Simulation summary

At the r2SCAN+U level, Ba2CoTiO6 (P-3m1) shows a volume per atom of 14.0 A^3/atom.